Computed values

Crystal  Symmetry  Case  Theory  Calculated band gap [eV]  experiment
V2O5  P-1  +2% uniaxial strain along [100]  rVV10  1.80  V2O5 (Pmmn): band gap = 2.17 eV (n-type, bulk oxide)
VRu2Zn  P4/mmm  uniaxial [110] strain of -1.5%  SCAN  0.00  -